Within PW91, orthorhombic AgCuAl₂ (Pmmm, #47) is found to have a DOS within ~0.2 eV of EF of 0.284 states/eV per atom and an average Fermi velocity of 10.50 10⁵ m/s.

Within DFT-r2SCAN, the (0001) surface plane of corundum-type indium oxide (R3̄c, #167) (9.7 Å slab) is found to have a CBM depth below vacuum of 4.6 eV. When In2O3 (Ia-3) is measured, the electron affinity is 4.5 eV.

Within RPBE, triclinic Si₅C₄Ge (P1, #1) is found to have a DOS within ~0.4 eV of EF of 0.110 states/eV per atom.

Within DFT-PBEsol, the (110) surface of Fe2PtPd (Pmmm) (6.5 Å film) is found to have a workfunction of 5.0 eV.

Within PET-OMat-S (machine-learned potential), the (101̄0) surface plane of hexagonal ScAgGe (P6̄2m, #189) (15.7 Å slab) is found to have a specific surface energy of 1.3 J/m².

Within DFT (LDA), the (100) surface plane of tetragonal In₃P₂As (I4/mmm, #139) (7.8 Å slab) (remark: doubtful) is found to have a DOS within ~0.2 eV of EF of 0.398 states/eV per atom.

Within DFT (LDA), a sheet of MnTiI6 (R3) (2 layers) is found to have an ionization potential of 5.7 eV.

orthorhombic Cd₁₀Se₈TeS (C222, #21) was studied in Stillinger-Weber (force field), where its vt (polycrystal) equals 2.318 km/s and its Debye temperature from elastic wave velocities equals 252.6 K.